Calculated properties

At the r2SCAN-D4//ωB97X-D3(BJ) level, the gas-phase dissociative electron attachment e⁻ + In(iPr)3 → In(iPr)2 + iPr⁻ (remark: not checked against measurements) shows an Eth (thermochemical, 0 K) of 2.27 eV.

According to r²SCAN, Sn at the coincidence interface of Cu(111) with Al-terminated wurtzite AlN(0001) (one solute atom per 0.72 nm², matched at 13:9 surface cells, rotated by 13.9°, AlN strained by -2.2% and -2.2%) (remark: not checked against measurements; an idealized interface, with no sites tried inside the AlN; the conductor would break within itself first; includes a transfer of charge that parted faces wouldn't have) has a free-surface segregation energy of a solute from a substitutional site in bulk Cu to the AlN fracture surface (negative if bound) of -1.40 eV.

At the rev-vdW-DF2 on r2SCAN+rVV10 geometries level, the reaction Mg-O + H2O → Mg-OH + H-O of one molecule with one Mg-O bond in MgAl2O4 with an amorphous structure (site: one bond selected for low TS energy, length: 2.27 Å, attacked Mg neighbours: 5 O, leaving O neighbours: 2 Al + 2 Mg, angles to the bond at O: 86°, 89°, 127°) (remark: barely checked against measurements; a learned potential made the glass; other bonds change too; probably about 0.2 eV too low, to judge by coupled cluster on molecules; the search is unsure in glasses with a metal) shows an energy of the activated complex relative to the free gas and the bare glass of -0.31 eV.

At the r²SCAN level, oxygen vacancy near the a-SiO2/a-InGaZnO4 interface (model 2) (1.8 Å into the amorphous SiO2 from interface 1, total charge 0, reaction: Si-Si + HCl → Si-Cl + H-Si) (remark: one path at one site in one model; may include a change elsewhere in the stack; only H's modes are counted, with one too many at the saddle; not checked against measurements) shows a change in forward barrier height due to zero-point energy, for hydrogen of -0.070 eV, a ZPE correction to the forward barrier (D) of -0.050 eV, a zero-point contribution to the barrier of the back reaction with hydrogen of -0.111 eV, a ZPE correction to the reverse activation energy (D) of -0.078 eV, a zero-point energy of the products minus that of the reactants, with hydrogen of 0.041 eV and a ΔZPE of reaction for D of 0.029 eV.

According to ωB97X-D3(BJ), the gas-phase reaction WF6 + B(OH)(OSiH3)2 → W(OB(OSiH3)2)F5 + HF (second reactant: a molecular model of boron's hydroxyl; surface modeled: silica) has an entropy of activation at 298 K with respect to the free reactants (singlet channel, 1 bar standard state) of -173.1 J/(mol K) and a ΔZPE‡ (singlet, relative to separated reactants) of -3.2 kJ mol⁻¹.

According to LAK on r2SCAN geometries, an O atom (bonded to 1 In, 2 Ga and 1 Zn; 2.88 Å from the defect) at interstitial H (charge -1; as H on metal; nearest metals Zn at 1.6 Å, In at 2.1 Å, Ga at 2.3 Å, Ga at 2.9 Å and Ga at 3.0 Å) in a-InGaZnO4 cooled at a rate of 270 × 10¹² K/s (remark: such values missed their lab check; a learned potential made the glass; usually not the lowest form at this charge) has a C_Q (e²qQ/h) of ¹⁷O of -3.00 MHz.

At the r²SCAN level, an In atom (neighbours O at 2.13, 2.14, 2.14, 2.15 and 2.24 Å; nearest metal Ga at 3.26 Å; 5.5 Å from the defect) at an O vacancy holding one H (charge 0; as H on metal; the missing O was bonded to 3 In; nearest metals In at 2.1 Å, In at 2.1 Å, In at 3.1 Å, In at 3.7 Å and Ga at 3.7 Å) in In-Ga-Zn oxide (amorphous, 10:1:1 metal atomic ratio) (remark: a learned potential made the glass; it may ionize in a larger cell; this form is never the stable one in HSE06) shows a s contribution to the local spin moment in the PAW sphere of 0.006 electrons, a np↑ − np↓ within the atomic PAW sphere of 0.002 electrons and a d contribution to the atomic spin moment inside the PAW sphere of 0.001 electrons.

At the r²SCAN level, Zn replacing Si in beta-silicon nitride (space group P63/m, no. 176) (charge -2, atom: Si with 4 N at 1.65 to 1.75 Å, 2.9 Å from the defect) shows a ground-state Bader charge of Si of 3.11 e and a defect-induced change in the Bader charge on silicon of 0.00 e.

According to HSE06-D3(BJ)//r2SCAN+rVV10, the reaction Si2H6(g) → SiH3* + SiH3* (dissociative adsorption) at two neighbouring rebonded atoms at a step's foot (bare Si and bare Si) on otherwise hydrogen-covered silicon (001)-(2×1) surface with SB steps in the rebonded configuration (4.73 nm² supercell) (remark: r2SCAN+rVV10 missed its lab check on barriers) has a transition-state energy relative to the adsorbed state of 0.24 eV, a transition-state energy relative to the separated reactants of -0.35 eV, an activation energy for the back reaction of 2.60 eV and a maximum uphill energy along the reaction pathway, from any state to any later one of 0.24 eV.

According to HSE06-D3(BJ)//r2SCAN+rVV10, the reaction [C6H5N]H* + Ru(EtCp)2 → [C6H5N]Ru(EtCp)* + EtCpH (Ru(EtCp)2 = bis(ethylcyclopentadienyl)ruthenium) at a full inhibitor layer of aniline (bound by aniline + OH* → C6H6N* + H2O; 4.5 per nm²), less one molecule per cell, on a-Al2O3 with an OH site density of 7.2 sites/nm² (surface cell area 1.11 nm²) (remark: not checked against measurements; a higher saddle may lie on the way; one patch of a glass that a learned potential made; the slab has a lower form) has a transition-state energy relative to the separated reactants of 3.41 eV.

At the HSE06 on r2SCAN geometries level, an O atom (bonded to 1 In and 3 Zn; 2.98 Å from the defect) at interstitial H (charge -1; as a hydroxyl; nearest metals Zn at 2.4 Å, Zn at 2.5 Å, In at 2.5 Å, Zn at 2.5 Å and In at 2.9 Å) in In-Ga-Zn oxide (amorphous, 5:1:6 metal atomic ratio) (remark: such values missed their lab check; a learned potential made the glass; metals trap two of the electrons, and in HSE06 such forms are almost never as stable as charge +1; includes a lasting rearrangement of the glass) shows a C_Q (e²qQ/h) of ¹⁷O of 2.16 MHz.

According to r2SCAN molecular dynamics, the recoil ejection of O from the surface of SiO2(101) (α-cristobalite) with a surface Cl density of 4.9 nm⁻² (O atom 1.87 Å below the topmost atom, with 2 O-Si bonds to the surface, 11.28 eV recoil along the outward surface normal, 1.63 nm² cell, 0 K, single trajectory) has a pull-back force on O at 4.75 fs of 6.26 eV/Å, a pull-back force on O at 10.37 fs of 8.10 eV/Å, a pull-back force on O at 18.59 fs of 4.10 eV/Å, a pull-back force on O at 28.8 fs of 1.68 eV/Å, a pull-back force on O at 45.35 fs of 0.47 eV/Å and a pull-back force on O at 66.35 fs of 0.33 eV/Å.

At the optB88-vdW//PBE0-D3(BJ) level, the gas-phase reaction NCCHO → HCN + CO (remark: not checked against measurements) shows a ΔrH(298 K) of -1.4 kJ mol⁻¹.

At the ωB97X-D3(BJ) level, gas-phase ligand exchange between SnCl4 and SiH2I2 to form SnCl3I and SiH2ClI shows an entropy change of the reaction at 298 K and 1 bar of 15.5 J/(mol K) and a zero-point energy correction to the reaction enthalpy of 0.6 kJ mol⁻¹.

At the r2SCAN+rVV10 level, the (010) 180° domain wall in orthorhombic Pca21 HfO2 (Pbca-like wall (tetragonal pattern reversed, polar layers in register), +1% biaxial strain across the polar axis) shows an avg. Hf bond length, mid-domain of 2.153 Å, an average hafnium bond length at the domain wall of 2.151 Å and an avg. Hf bond length, DW migration TS of 2.142 Å.

At the CCSD(T)//ωB97X-D3(BJ) level, the gas-phase dissociative ionization e⁻ + InMe(OH2) → InMe + H2O⁺ + 2 e⁻ (remark: not checked against measurements) shows an Eth (thermochemical, 0 K) of 12.76 eV.

According to LDA, anatase TiO2:Sn (6 Sn_Ti per 8 f.u.) (one SQS supercell relaxed to zero stress, C2/m symmetry, parent anatase axes, a ≤ b) (remark: not checked against measurements) has a lattice parameter a of 3.891 Å, a length of lattice vector b of 3.910 Å, a lattice constant c of 10.149 Å, a volume per formula unit of 38.60 Å^3 and a largest absolute difference between a cell angle and 90° of 0.2 degrees.

At the optB86b-vdW on r2SCAN geometries level, Ti replacing Al in CuAl2 (copper dialuminide) (space group I4/mcm, no. 140) (remark: not checked against measurements) shows a solution energy of Ti relative to bulk Ti and bulk Al of -0.20 eV.

According to PBE0-D3(BJ)//ωB97X-D3(BJ), the gas-phase dissociative ionization e⁻ + Se(tBu)Cl → Se(tBu) + Cl⁺ + 2 e⁻ (remark: not checked against measurements) has an Eth (thermochemical, 0 K) of 15.76 eV.

According to HSE06 + Boltzmann transport with a constant mean free path, CaRu2As2 (space group I4/mmm) (r2SCAN structure) (remark: the same calculation in r2SCAN missed its lab check) has an ordinary low-field Hall coefficient RH for B ∥ a at 295 K (negative for electrons) of 2.75 ×10⁻¹⁰ m³/C, a 295 K low-field ordinary Hall coefficient (B along c, electrons negative, holes positive) of -4.57 ×10⁻¹⁰ m³/C and an orientation-averaged normal Hall coefficient at 295 K (low field, negative for n-type conduction) of 0.312 ×10⁻¹⁰ m³/C.

According to HSE, wurtzite AlN with Sc on 37.5% of the cation sites (stress-free, one quasi-random Al30Sc18N48 cell) (remark: this method missed its lab check) has a theoretical energy gap (counting any defect levels) of 4.59 eV.

At the r2SCAN ΔSCF on r2SCAN+rVV10 geometries level, a C atom (in C8H10O2Ru; bonded to 3 C and Ru; one of 2 alike) of the adsorbed product of the step Ru(dmbd)(CO)3 → Ru(dmbd)(CO)2* + CO* (dmbd = 2,3-dimethylbutadiene) on Ru(0001) (clean surface) (0.99 nm⁻² coverage) (remark: not checked against measurements; the product may have lower forms) shows an initial-state part of the C 1s shift (relative to C bonded to 3 C and Ru in gaseous Ru(dmbd)(CO)3, after adding the adsorbate-free surface's work function) of 0.54 eV.

According to harmonic transition-state theory on optB88-vdW//rev-vdW-DF2, the reaction SiFI(a) → SiF(a) + I(a) on IrSi(011), Si termination, b < a < c axis convention (remark: the same calculation in rev-vdW-DF2 missed its lab check on barriers; the saddle has no imaginary mode on a rigid slab) has a log10(k1/s⁻¹), forward step, T = 200 °C of 7.1, a log10(k1/s⁻¹), forward step, T = 300 °C of 8.0, a log10(k1/s⁻¹), forward step, T = 400 °C of 8.7 and a log10 of the reverse rate constant in s⁻¹ at 300 °C, per site at unit coverages of 8.7.

According to harmonic transition-state theory on rev-vdW-DF2, the reaction MoH(Cp)* → MoH* + (Cp)* on Si-terminated hexagonal MoSi2(10-11) (remark: this method missed its lab check on barriers; the saddle has no imaginary mode on a rigid slab) has a log10(k1/s⁻¹), forward step, T = 200 °C of -15.2, a log10(k1/s⁻¹), forward step, T = 300 °C of -10.3, a log10(k1/s⁻¹), forward step, T = 400 °C of -6.8 and a log10 of the reverse rate constant in s⁻¹ at 300 °C, per site at unit coverages of 9.7.

According to r2SCAN-D4//ωB97X-D3(BJ), Ir(acac)(CO)2 + Si2H6 → Ir(SiH3)2(acac)(CO)2 (oxidative addition, gas phase) (acac: acetylacetonate) (remark: the same calculation in ωB97M-V missed its lab check on transition metals' reaction enthalpies) has a ΔrH(298 K) of -60.1 kJ mol⁻¹.

According to B2GP-PLYP-D3(BJ)//ωB97X-D3(BJ), the gas-phase dissociative ionization e⁻ + La(OMe)2 → La(OMe) + OCH3⁺ (rearranged) + 2 e⁻ (remark: not checked against measurements) has an Eth (thermochemical, 0 K) of 11.82 eV.

According to ωB97M-V//ωB97X-D3(BJ), the gas-phase reaction Hf(CH3O)3Cp + cyclo[OSiH2OSiH2] → Hf(OSiH2OSiH2(cyclo[CHCHCHCHCH]))(CH3O)3 (second reactant: a molecular model of a siloxane ring of two Si; surface modeled: silica) (remark: not checked against measurements) has a ΔrH(298 K) of -76.4 kJ mol⁻¹, a ΔG_rxn (100 °C, 1 bar) of -18.1 kJ mol⁻¹, a ΔG_rxn (200 °C, 1 bar) of -0.9 kJ mol⁻¹, a ΔG_rxn (300 °C, 1 bar) of 16.3 kJ mol⁻¹ and a ΔG_rxn (400 °C, 1 bar) of 33.5 kJ mol⁻¹.

At the r²SCAN level, a Ga atom (bonded to 5 O at 1.86 to 2.13 Å) in amorphous In-Ga-Zn oxide (In:Ga:Zn = 3:1:1) (defect-free, quenched sample 1) (remark: such values missed their lab check; a learned potential made the glass) shows a ⁷¹Ga quadrupole coupling constant (C_Q) of 11.7 MHz and a quadrupolar asymmetry parameter ηQ of 0.75.

According to scalar-relativistic ωB97M-V, the isolated neutral Ge–Sr diatomic system (ΔE = E_pair − ΣE_atom, lowest electronic state identified) (remark: not checked against measurements) has a pair interaction energy at an interatomic distance of 2.2 Å of 1.436 eV, a pair interaction energy at an interatomic distance of 2.4 Å of 0.091 eV and a pair interaction energy at an interatomic distance of 2.6 Å of -0.729 eV.

According to scalar-relativistic r2SCAN, the isolated neutral O–Te diatomic system (lowest-energy state found, separate α and β spatial orbitals) has a difference between the numbers of majority- and minority-spin electrons at 0.5 Å of 2, a difference between the numbers of majority- and minority-spin electrons at 0.6 Å of 0.00, a difference between the numbers of majority- and minority-spin electrons at 0.7 Å of 0.00, a difference between the numbers of majority- and minority-spin electrons at 0.8 Å of 0.00, a difference between the numbers of majority- and minority-spin electrons at 0.9 Å of 2 and a difference between the numbers of majority- and minority-spin electrons at 1 Å of 2.

According to transition-state theory on ωB97M-V//r2SCAN+rVV10, the ligand transfer F* + GaCl3 → Cl* + GaFCl2, which hands Cl to a top Zn atom (originally bonded to 4 F and 1 O) on fluorinated wz-ZnO(10-10), 11.9 F nm⁻² (1.34 nm² supercell) (remark: r2SCAN+rVV10 missed its lab check on barriers; a higher saddle may lie on the way; a lower path may exist; a surface atom is also pulled from its site; the barrier may be largely the molecule's release from another site; the products lie above the transition state; the surface is metastable, as it has a lower form) has a log10 r (r in s⁻¹ per free site) from the gas phase at 1 Torr, 250 °C of 4.5, a log10 r (r in s⁻¹ per free site) from the gas phase at 1 Torr, 350 °C of 4.0, a log10 of the first-order rate constant in s⁻¹ for reaction of the adsorbed reactant at 150 °C of 4.0, a log10 of the first-order rate constant in s⁻¹ for reaction of the adsorbed reactant at 250 °C of 5.8 and a log10 of the first-order rate constant in s⁻¹ for reaction of the adsorbed reactant at 350 °C of 7.1.

At the r²SCAN level, V_O in a-In-Ga-Zn-O (In:Ga:Zn = 4:1:1) (averaged over O sites coordinated by 1 In, 2 Ga and 1 Zn) (remark: a learned potential made the glass; not checked against measurements) shows an energy referenced to the average over O sites, charge +2 of -0.04 eV.